Formula  Symmetry  Functional  Remark  E_f [eV/atom]
Pt3NiGeSi3  Pm  RPBE  doubtful: it includes the strain energy of another functional's geometry  -0.52